Calculated properties

transition state in the aqueous cleavage of the Ge-H bond of Ge(GeH3)2(OH)-H (a cluster model of germanium) by HF, 3 further explicit waters, etchant at 1 mol/L, direct path with no adduct; at this point: Ge-F forms, Ge-H breaks and H transfer; ωB97M-V/SMD//B3LYP-D4; Wiberg bond index (WBI) for the Ge-H bond to the departing group 0.42; q_IAO(central Ge) 0.81 e; intrinsic atomic orbital (IAO) charge of the departing hydrogen -0.28 e; WBI of the forming Ge–F bond 0.41
second transition state in the aqueous oxidation of the Ge-H bond of GeF3-H by H2O2, 3 further explicit waters, etchant at 1 mol/L, multistep oxidation; at this point: H transfer; ωB97M-V/SMD//B3LYP-D4; Wiberg bond index (WBI) for the Ge-H bond to the departing group 0.85; q_IAO(central Ge) 1.55 e; intrinsic atomic orbital (IAO) charge of the departing hydrogen -0.14 e